DFT results

A (001) slab of Y3Cu2 in Cmmm, No. 65 (outermost layer half a plane of Y, subsurface YCu2) was studied in r²SCAN, where its surface energy per unit area equals 1.30 J/m².
The point defect Li_Cd in Mg2CdO3 in P-3m1, No. 164 was studied in r2SCAN with HSE06 band edges, where its acceptor ionization energy (0/1−) equals 0.68 eV and its (0/1−) defect level below the bottom of the conduction band equals 2.96 eV.
Within HSE06, a (010) slab of PuBr3-type dysprosium trichloride (outermost layer Cl, subsurface 2 Cl, from the bulk band edges) (remark: 4f levels left out) is found to have a VBM depth below vacuum of 8.40 eV.
Within r2SCAN+rVV10 with HSE06 band edges, the point defect In_Sc in ScInS3 in Cmc21, No. 36 (in the growth regime where the defect forms most readily) is found to have a formation energy E_f of the defect with charge +2 for a Fermi level at the top of the valence band of 0.52 eV, a formation energy E_f of the defect with charge 0 for a Fermi level at the top of the valence band of -0.08 eV, a formation energy E_f of the defect with charge -1 for a Fermi level at the top of the valence band of 2.70 eV and a formation energy E_f of the defect with charge -2 for a Fermi level at the top of the valence band of 5.78 eV.
The (011) surface of Sc2TeSe2 in Immm (ending in Se over Sc) was studied in r2SCAN+rVV10, where its surface energy per unit area equals 0.46 J/m².
The (11-20) surface of BaSn5 in P6/mmm (ending in BaSn5 over BaSn5) was studied in r²SCAN, where its isotropic surface stress f (tensile positive) equals 0.4 N/m.
The (110) surface of WPt2 in Immm (ending in WPt2 over WPt2) was studied in r²SCAN, where its isotropic surface stress f (tensile positive) equals 4.2 N/m.
Se on Zn's site in Cd2ZnSe3 in Imm2 was studied in DD-RSH-CAM, where its (2+/1+) defect level above the top of the valence band equals 0.50 eV, its (2+/1+) defect level below the bottom of the conduction band equals 1.73 eV, its (1+/0) defect level above the top of the valence band equals 0.80 eV, its donor ionization energy (1+/0) equals 1.43 eV, its acceptor ionization energy (0/1−) equals 2.01 eV and its (0/1−) defect level below the bottom of the conduction band equals 0.22 eV.
The point defect Br_Te in CoGeTe in Pbca, No. 61 (in the growth regime where the defect forms most readily) was studied in r2SCAN with HSE06 band edges, where its defect formation energy E^f for a mid-gap Fermi level equals 1.25 eV.
The point defect V_Sn in PtSnSe in Pca21, No. 29 was studied in r2SCAN with HSE06 band edges, where its (2+/1+) defect level above the top of the valence band equals 0.49 eV, its (2+/1+) defect level below the bottom of the conduction band equals 0.15 eV, its (1+/0) defect level above the top of the valence band equals 0.64 eV and its donor ionization energy (1+/0) equals 0.00 eV.
Within r²SCAN, a neutral P vacancy in SrPt4P6 in C2/c (site 8f at 0.11 0.48 0.69, P-rich) is found to have an E_form of 4.01 eV.
Within r2SCAN+rVV10 with HSE06 band edges, the point defect Co_i in monoclinic diarsenic triselenide in P21/c, No. 14 (in the growth regime where the defect forms most readily) is found to have a defect formation energy E^f for a mid-gap Fermi level of 1.41 eV.
The point defect Li_Mg in LiMg4Os2H13 in P63/mmc, No. 194 (site 4f, (x, y, z) = (1/3, 2/3, 0.55), μ_i set by the compound's decomposition phases) was studied in r2SCAN with HSE06 band edges (remark: further charges may be stable), where its formation energy E_f of the defect with charge +1 for a Fermi level at the top of the valence band equals 0.50 eV and its formation energy E_f of the defect with charge -1 for a Fermi level at the top of the valence band equals 3.34 eV.
Within r2SCAN with HSE06 band edges, the point defect V_La in SrLaInO4 in Pca21, No. 29 is found to have a number of unpaired spins in charge state +3 of 0.00, a number of unpaired spins in charge state +1 of 0.00, a number of unpaired spins in charge state 0 of 1, a number of unpaired spins in charge state -1 of 0.00, a number of unpaired spins in charge state -2 of 1 and a number of unpaired spins in charge state -3 of 0.00.
Within r2SCAN with HSE06 band edges, the point defect V_Au in AuGeAs in C2, No. 5 (in the growth regime where the defect forms most readily) is found to have a defect formation energy E^f for a mid-gap Fermi level of 1.92 eV.
A (001) slab of Mo8O23 in P2/c, No. 13 (outermost layer half a plane of O, subsurface MoO, half a plane of O and 2 O, from the bulk band edges) was studied in r2SCAN+U, where its EA equals 6.20 eV.